compound, case, method, remark, result
pristine Ir(111), "C atom (bonded to 3 H and Pt; C-Pt 2.03 Å; one of 2 alike) of intact adsorbed Pt(MeCp)Me3, coverage 0.98 per nm²", r2SCAN+rVV10, -, C–H bond length 1.09 Å; vertical distance above the highest heavy atom of the adsorbate-free surface 6.1 Å
OH-terminated α-cristobalite SiO₂(101) bearing 4.9 single Si–OH groups per square nanometer, "C atom (bonded to 3 H and Al) of intact adsorbed AlMeCl2, coverage 0.61 per nm²", r2SCAN+rVV10, -, C–H bond length 1.09 Å; C–Al bond length 1.93 Å; vertical distance above the highest heavy atom of the adsorbate-free surface 2.8 Å
pristine W(110), "C atom (bonded to 3 H and Si; one of 3 alike) of intact adsorbed SiMe3(OMe), coverage 0.88 per nm²", r2SCAN+rVV10, -, C–H bond length 1.09 Å; C–Si bond length 1.87 Å; vertical distance above the highest heavy atom of the adsorbate-free surface 5.1 Å
clean RuAl(110) slab, "C atom (in C6H15NSi; bonded to H, N and 2 C; one of 2 alike) of reacted SiH3(NiPr2) (split into C6H15NSi (on Al and Ru) and 2 × H (on Ru)), coverage 1.00 per nm²", r2SCAN+rVV10, other products may be lower, C–H bond length 1.10 Å; C–N bond length 1.50 Å; shortest C–C bond length 1.52 Å; largest bonded C–C distance 1.53 Å; vertical distance above the highest heavy atom of the adsorbate-free surface 3.1 Å
hydroxylated monoclinic HfO₂ (1̄11) facet with 2.3 terminal OH and 2.3 μ-OH groups per nm², "C atom (in C2H5Zn; bonded to 2 H, C and Zn) of the adsorbed product of the step O-H* + ZnEt2 → O-ZnEt* + C2H6, coverage 0.76 per nm²", r2SCAN+rVV10, the product may have lower forms, C–H bond length 1.09 Å; internuclear distance of the carbon-carbon bond 1.54 Å; C–Zn bond length 1.94 Å; vertical distance above the highest heavy atom of the adsorbate-free surface 2.0 Å
bare C54-TiSi2(001), "C atom (bonded to 2 H, C and S) of intact adsorbed BuSH, coverage 0.64 per nm²", r2SCAN+rVV10, "the thin slab distorts; the surface is metastable, as it has a lower form", C–H bond length 1.09 Å; internuclear distance of the carbon-carbon bond 1.52 Å; C–S bond length 1.84 Å; vertical distance above the highest heavy atom of the adsorbate-free surface 3.4 Å
bare Mo(110), "C atom (in C2H6N; bonded to 3 H and N; one of 2 alike) of the adsorbed product of the step Ti(NMe2)4 → Ti(NMe2)3* + NMe2*, coverage 0.89 per nm²", r2SCAN+rVV10, the product may have lower forms, C–H bond length 1.10 Å; C–N bond length 1.47 Å; vertical distance above the highest heavy atom of the adsorbate-free surface 2.8 Å
bare amorphous InGaZnO₄ substrate, "C atom (in C5H5Mg; bonded to H, 2 C and Mg; one of 3 alike) of reacted MgCp2 (split into C5H5Mg (on O and Zn) and C5H5 (on In)), coverage 0.86 per nm²", r2SCAN+rVV10, "one small patch, and a learned potential made the glass; other products may be lower", C–H bond length 1.08 Å; shortest C–C bond length 1.40 Å; largest bonded C–C distance 1.43 Å; C–Mg bond length 2.32 Å; vertical distance above the highest heavy atom of the adsorbate-free surface 1.8 Å
(2×2)-O_hcp/Ru(0001) at θ_O = 0.25, "C atom (in C3H7ClSi; bonded to 2 H, C and Si) of reacted Si(nPr)Cl3 (split into C3H7ClSi (on O and Ru) and 2 × Cl (on Ru)), coverage 0.99 per nm²", r2SCAN+rVV10, other products may be lower, C–H bond length 1.10 Å; internuclear distance of the carbon-carbon bond 1.53 Å; C–Si bond length 1.86 Å; vertical distance above the highest heavy atom of the adsorbate-free surface 2.5 Å
amorphous Al₂O₃ surface with OH at an areal density of 7.2 nm⁻², "C atom (in C12H33HfN4; bonded to 3 H and C; 3.8 Å above the adsorbate-free surface's top heavy atom; one of 3 alike) of reacted Hf(NEtMe)4 (turned into C12H33HfN4 (with H from the slab, on O)), coverage 0.45 per nm²", r2SCAN+rVV10, "one small patch, and a learned potential made the glass; the surface is metastable, as it has a lower form; other products may be lower", C–H bond length 1.09 Å; internuclear distance of the carbon-carbon bond 1.52 Å
clean TiN(100) slab, "C atom (bonded to 3 H and Si; one of 2 alike) of intact adsorbed SiMe2(NMe2)2, coverage 0.86 per nm²", r2SCAN+rVV10, -, C–H bond length 1.09 Å; C–Si bond length 1.86 Å; vertical distance above the highest heavy atom of the adsorbate-free surface 3.2 Å
"TiO₂(001) (anatase, hydroxylated, terminal OH at 4.7 nm⁻²)", "C atom (in C6H15O3Ti; bonded to 3 H and C; one of 4 alike) of the adsorbed product of the step O-Ti(OiPr)3* + H2O → O-Ti(OH)(OiPr)2* + iPrOH (earlier: Ti(OiPr)4 binds at O-H and loses OiPr as iPrOH), coverage 0.78 per nm²", r2SCAN+rVV10, the real surface's full reconstruction is left out; the product may have lower forms, C–H bond length 1.09 Å; internuclear distance of the carbon-carbon bond 1.52 Å; vertical distance above the highest heavy atom of the adsorbate-free surface 2.7 Å
pristine Co(0001), "C atom (in CH3; bonded to 3 H, and to 3 Co of the surface; one of 2 alike) of reacted GaMe3 (split into CH3Ga (on Co) and 2 × CH3 (on Co)), coverage 1.19 per nm²", r2SCAN+rVV10, other products may be lower, C–H bond length 1.11 Å; length of the shortest bond from carbon to surface cobalt 2.16 Å; distance from C to the farthest surface Co atom bonded to it 2.17 Å; vertical distance above the highest heavy atom of the adsorbate-free surface 1.7 Å
hydroxyl-covered monoclinic ZrO₂(1̄11) with a bridging OH density of 4.5 × 10¹⁴ cm⁻², "C atom (in C4H9S; bonded to 3 H and C) of reacted BuSH (split into C4H9S (on Zr) and H (on O)), coverage 0.75 per nm²", r2SCAN+rVV10, other products may be lower, C–H bond length 1.09 Å; internuclear distance of the carbon-carbon bond 1.52 Å; vertical distance above the highest heavy atom of the adsorbate-free surface 2.3 Å
"bare Si(100), with buckled dimers (p(2×2))", "C atom (bonded to H and 2 C, and to Si of the surface; one of 2 alike) of intact adsorbed thiophene, coverage 0.85 per nm²", r2SCAN+rVV10, -, C–H bond length 1.09 Å; shortest C–C bond length 1.56 Å; largest bonded C–C distance 1.58 Å; adsorbate–surface C–Si bond length 2.00 Å; vertical distance above the highest heavy atom of the adsorbate-free surface 1.3 Å
"CoSi₂(111) (bare, Si-Co-Si termination)", "C atom (bonded to 3 H and C) of intact adsorbed EtOH, coverage 0.91 per nm²", r2SCAN+rVV10, -, C–H bond length 1.09 Å; internuclear distance of the carbon-carbon bond 1.50 Å; vertical distance above the highest heavy atom of the adsorbate-free surface 3.4 Å
gaseous dimethylzinc (ZnMe2), "C atom (bonded to 3 H and Zn; one of 2 alike), isolated molecule", r2SCAN+rVV10, -, C–H bond length 1.09 Å; C–Zn bond length 1.91 Å
distorted cubic TaN(100) without adsorbates, "C atom (bonded to H, 2 C and Hf; one of 5 alike) of intact adsorbed HfCp(NMe2)3, coverage 0.65 per nm²", r2SCAN+rVV10, "the thin slab distorts; the surface is metastable, as it has a lower form; a bond of the surface opens", C–H bond length 1.08 Å; shortest C–C bond length 1.40 Å; largest bonded C–C distance 1.41 Å; C–Hf bond length 2.70 Å; vertical distance above the highest heavy atom of the adsorbate-free surface 4.6 Å
gaseous bis(acetylacetonato)tin (Sn(acac)2), "C atom (bonded to 3 H and C; one of 4 alike), isolated molecule", r2SCAN+rVV10, -, C–H bond length 1.09 Å; internuclear distance of the carbon-carbon bond 1.50 Å
pristine Rh(111), "C atom (bonded to H and 2 C, and to Rh of the surface) of intact adsorbed hexafluoroacetylacetone (enol), coverage 1.01 per nm²", r2SCAN+rVV10, -, C–H bond length 1.09 Å; shortest C–C bond length 1.44 Å; largest bonded C–C distance 1.47 Å; adsorbate–surface C–Rh bond length 2.17 Å; vertical distance above the highest heavy atom of the adsorbate-free surface 2.1 Å
beta-Ga₂O₃, "pair made of hydrogen in an interstitial position and a carbon dopant on an oxygen site (Hᵢ–C_O), charge -1, at a 3-fold site of O, Cs symmetry", RPBE at r2SCAN's lattice, -, length of the defect's C-H bond 1.084 Å
gaseous bis(cyclopentadienyl)osmium (OsCp2), "C atom (bonded to H, 2 C and Os; one of 10 alike), isolated molecule", r2SCAN+rVV10, -, C–H bond length 1.08 Å; internuclear distance of the carbon-carbon bond 1.43 Å; C–Os bond length 2.18 Å
gaseous tetraethoxozirconium (Zr(OEt)4), "C atom (bonded to 2 H, O and C; one of 4 alike), isolated molecule", r2SCAN+rVV10, -, C–H bond length 1.10 Å; C–O bond length 1.40 Å; internuclear distance of the carbon-carbon bond 1.52 Å
clean Ge(100)-p(2×2) with buckled dimers, "C atom (bonded to 3 H and C) of intact adsorbed acetic acid, coverage 0.78 per nm²", r2SCAN+rVV10, -, C–H bond length 1.09 Å; internuclear distance of the carbon-carbon bond 1.49 Å; vertical distance above the highest heavy atom of the adsorbate-free surface 3.4 Å